Computed values

NiCl2 + SiH4 → Ni(SiH3)Cl + HCl (silylation, gas phase) / transition-state theory with Eckart tunneling on PBE0-D3(BJ)//ωB97X-D3(BJ) (remark: not checked against measurements) / log10 rate constant (cm3 molecule-1 s-1, 100 °C, high-P limit): -24.4 / log10 rate constant (cm3 molecule-1 s-1, 200 °C, high-P limit): -21.5 / log10 rate constant (cm3 molecule-1 s-1, 300 °C, high-P limit): -19.6 / log10 rate constant (cm3 molecule-1 s-1, 400 °C, high-P limit): -18.3
orthorhombic Ir1 Si1 (Pnma), interstitial C diffusion / PBEsol on rescaled r2SCAN geometries (remark: not checked against measurements) / 3D migration energy barrier Em without zero-point correction: 1.48 eV / ZPE-corrected 3D migration barrier (ZPE from r2SCAN): 1.45 eV
amorphous In-Ga-Zn oxide (In:Ga:Zn = 10:1:1), In atom (bonded to 4 O and 1 H; to 5 O without the defect; 2.15 Å from the defect) at an O vacancy holding one H (charge +1; as H on metal; the missing O was bonded to 2 In, 1 Ga and 1 Zn; nearest metals In at 2.1 Å, Zn at 2.2 Å, In at 2.2 Å, Ga at 2.4 Å and In at 3.6 Å) / HSE06 on r2SCAN geometries (remark: such values missed their lab check, which had only other elements; a learned potential made the glass) / QCC C_Q for In-115: 296 MHz
a free-standing (010) film of 6 cation layers cut from polar orthorhombic (Pca21) HfO2, polar axis c, at -1.5% biaxial strain, bare / one-shot HSE06 on r2SCAN+rVV10 orbitals and geometries (remark: not checked against measurements) / specific surface energy (mean of both faces, relative to the equally strained crystal): 2.0 J/m² / total energy referenced to the zero-strain bulk monoclinic phase (space group P21/c): 619.2 meV per cation / E_rel of the parent bulk at equal strain (ref. unstrained bulk m-phase, P21/c): 95.5 meV per cation
self-trapped-hole peroxide state (q = +2) in a-In-Ga-Zn-O with In:Ga:Zn = 5:1:3, on atoms up to a few Å from a valence-band-edge O atom initially bound to Zn at 2.00 Å and to In at 2.09 and 2.14 Å / r2SCAN (remark: a learned potential made the glass; not checked against measurements, and a related check on crystals missed; a single hole may be bound too weakly; one site in one model; the holes would rather be in the valence band) / correlation energy U including structural relaxation: -0.25 eV
a free-standing (111) film of 4 cation layers cut from cubic (Fm-3m) ZrO2, bare, held to its symmetry / HSE06 on r2SCAN+rVV10 geometries (remark: not checked against measurements; keeps its phase only while its symmetry is held; the k-mesh can miss a band edge) / bulk-referenced electron affinity (average of the two surfaces): 2.83 eV
the gas-phase reaction ZnH(SMe) → ZnH + SMe / a collision-limit estimate on CCSD(T)//PBE0-D3(BJ) (remark: not checked against measurements) / log10 of the upper-bound first-order rate constant (s⁻¹) in the high-pressure limit at 200 °C: -20.1 / log10 of the upper-bound first-order rate constant (s⁻¹) in the high-pressure limit at 300 °C: -13.6 / log10 of the upper-bound first-order rate constant (s⁻¹) in the high-pressure limit at 400 °C: -9.1
intermediate in the aqueous cleavage of the Si-C bond of SiF-CH2 at a corner of the cage Si4(CH2)6, whose other corners bear H (a cluster model of SiC) by OH⁻, 3 further explicit waters, etchant at 1 mol/L, associative path; at this point: adduct / B3LYP-D4/C-PCM / Si(central)–C(leaving) bond length: 1.980 Å / silicon–oxygen distance in the new bond: 1.740 Å / ∠(new ligand–central atom–leaving group): 92 degrees
reaction [CH3][N]1[SiH]2[N]([CH3])[C]12[CH3]* → cyclo[C(CH3)N(CH3)SiHN(CH3)]* on Ir(111) / RPBE//rev-vdW-DF2 (remark: it probably has a faster way to split; further bonds break past the saddle) / TS energy vs. gas-phase reactant: -1.66 eV
Sn on B's site beside a vacancy of N in free-standing monolayer h-BN / rev-vdW-DF2 (remark: depends on the cell's size; not checked against measurements) / formation energy when neutral (from α-Sn, α-B and N2 gas): 8.23 eV
amorphous InGaZnO4, O atom (of a hydroxyl; neighbours Ga at 1.93 Å (which has 4 O), Ga at 1.95 Å (5 O); H at 0.978 Å; 0.98 Å from the defect) at interstitial H (charge +1; as a hydroxyl; nearest metals Ga at 2.4 Å, Ga at 2.5 Å, Zn at 2.7 Å, Ga at 3.0 Å and Ga at 3.1 Å) / r2SCAN with a full core hole (remark: such values missed their lab check; a learned potential made the glass) / chemical shift of the O K absorption edge onset vs. the same atom with the defect absent: 2.22 eV / E_centroid(with defect) − E_centroid(without defect) for the same atom's O K-edge absorption: 0.80 eV
α-cristobalite SiO2(101) with 4.9 single silanols per nm², C atom (bonded to 2 H, N and C) of intact adsorbed AlH3(NEtMe2), coverage 0.61 per nm² / PBEsol ΔSCF on r2SCAN+rVV10 geometries (remark: its lab check passed, but had no case like this) / C 1s core-electron binding energy (CEBE) from the adsorbate-free substrate's vacuum level on a scale anchored to one measured line: 291.63 eV
bare RuAl (110) substrate, surface Al atom (bonded to 6 Ru and 3 Al, and to 2 C and Ru of the adsorbate; 0.1 Å below the adsorbate-free surface's top heavy atom) beside intact adsorbed tricarbonyl(2,3-dimethylbutadiene)ruthenium, adsorbed at a surface density of 1.00 × 10¹⁴ per cm² / RPBE ΔSCF on r2SCAN+rVV10 geometries (remark: its lab check passed, but had no case like this; its calibration, in a metal, may not carry over; at best metastable, as a reacted form is lower) / EB(Al 2p3/2) (EF = 0, calibrated to one experimental line): 72.43 eV
hexagonal N1 Ta1 (P-6m2), Si_N defect, chemical potentials bounded by the elemental phases or spontaneous vacancy formation, competing compounds not considered / RPBE on r2SCAN geometries (remark: not checked against measurements; may not be converged with the cell's size) / dissolution energy of Si from bulk Si (Ta-rich): 3.24 eV / dissolution energy of Si from bulk Si (N-rich): 5.13 eV
hydroxylated α-Al2O3(0001) slab bearing 15.3 bridging OH per square nanometer of surface, band of the antisymmetric Si-C stretch of CH3 bonded to Si (mixed with the rock of CH3 bonded to Si; 2 modes per cell) at the reacting site after the step O-H* + SiMe3(NMe2) → O-SiMe3* + HNMe2, 1.4 nm² per periodic cell / r2SCAN+rVV10 (remark: not checked against measurements; the product may have lower forms) / IR intensity per cell with the field normal to the surface: 19 km/mol
F occupying the oxygen site in amorphous 2:2:1 In-Ga-Zn oxide, O site originally coordinated by Ga (1.86 Å) and two In (2.09, 2.23 Å), EF at the CBM, referenced to ½F2 and ½O2 / r2SCAN (remark: a learned potential made the glass; not checked against measurements; one site in one model; in a larger cell the conduction band may take its electrons) / E_f (q = -1): 0.57 eV